Within DFT-LDA, an Ag_{Ge} center in chalcopyrite magnesium germanium diphosphide (Ag doping level: 12.5%) (remark: doubtful) is found to have a total magnetic moment per cell of 0.001 μ_B and a maximum spin magnetic moment on a single atom of 0.000 μ_B. Within DFT (PBEsol), a Pb_{In} center (next to 1 As and 3 P) in In2Ga4PAs5 [P3m1, no. 156] (Pb doping level: 25%) (remark: doubtful) is found to have a total magnetic moment per cell of 0.222 μ_B and a maximum spin magnetic moment on a single atom of 0.048 μ_B. Within r2SCAN meta-GGA, Se substituting for N (5-fold site) in Rb2N3I [P4/mbm] (1 in 12) is found to have a total magnetic moment per cell of 1 μ_B and a maximum spin magnetic moment on a single atom of 0.229 μ_B. Within r²SCAN+D3(BJ)-ATM, a neutral V_{I} center in Rb4AuICl2 [P2/m, no. 10] (32 atoms/cell) is found to have a total magnetic moment per cell of 1 μ_B and a maximum spin magnetic moment on a single atom of 0.018 μ_B. A Ge_{Sb} center in Ga6As5Sb [P3m1, no. 156] (sublattice concentration 1/4) was studied in PBEsol+D3(BJ) (remark: doubtful: the moment doesn't fit the electron count, so bands are partly filled on this k-mesh), where its total magnetic moment per cell equals 0.548 μ_B and its maximum spin magnetic moment on a single atom equals 0.091 μ_B. A N_{O} center in KCdCO3F [P-6c2, no. 188] (sublattice concentration 1/18) was studied in DFT (PBEsol), where its total magnetic moment per cell equals 1 μ_B and its maximum spin magnetic moment on a single atom equals 0.340 μ_B. Ga substituting for Si in a sheet of SiS2 (4.17% Ga) was studied in DFT (PBEsol), where its total magnetic moment per cell equals 1 μ_B and its maximum spin magnetic moment on a single atom equals 0.113 μ_B. A Hg_{Cu} center in chalcopyrite copper aluminium disulphide (Hg doping level: 10%) was studied in SOGGA, where its total magnetic moment per cell equals 0.924 μ_B and its maximum spin magnetic moment on a single atom equals 0.249 μ_B. A neutral V_{Sc} center (site 2 of 2) in Sc2In3AlN6 [Pmm2, no. 25] (48 atoms/cell) was studied in DFT (PBEsol) (remark: doubtful: the moment doesn't fit the electron count, so bands are partly filled on this k-mesh), where its total magnetic moment per cell equals 0.802 μ_B and its maximum spin magnetic moment on a single atom equals 0.110 μ_B. B substituting for Sn in alpha-PbO2-type SnO2 [Pbcn] (1 in 8) was studied in r²SCAN+D3(BJ), where its total magnetic moment per cell equals 1 μ_B and its maximum spin magnetic moment on a single atom equals 0.555 μ_B. A neutral V_{Sr} center in SrZnO2 (strontium zincate) [P3121, no. 152] (36 atoms/cell) was studied in DFT (PBEsol), where its total magnetic moment per cell equals 1.98 μ_B and its maximum spin magnetic moment on a single atom equals 0.148 μ_B. A neutral V_{O} center (next to 4 Y) in Y6IrO12 [R-3, no. 148] (38 atoms/cell) was studied in r2SCAN meta-GGA, where its total magnetic moment per cell equals 4 μ_B and its maximum spin magnetic moment on a single atom equals 1.034 μ_B. Within GAM, a neutral Mn vacancy in MnO2 [Fd-3m] (24-atom cell) (remark: not the ground state) is found to have a total magnetic moment per cell of 17 μ_B and a maximum spin magnetic moment on a single atom of 3.071 μ_B. A neutral F vacancy in NaMgSO4F [C2/c] (32-atom cell) was studied in r2SCAN meta-GGA, where its total magnetic moment per cell equals 1 μ_B and its maximum spin magnetic moment on a single atom equals 0.060 μ_B. Ni substituting for W in triclinic CuWO4 [P-1] (1 in 4) was studied in PBEsol+U (remark: not the ground state), where its total magnetic moment per cell equals 3.975 μ_B and its maximum spin magnetic moment on a single atom equals 0.761 μ_B. Ru substituting for Fe in Sr3HfFe2O9 [P-3m1] (1 in 6) was studied in r²SCAN+rVV10, where its total magnetic moment per cell equals 24 μ_B.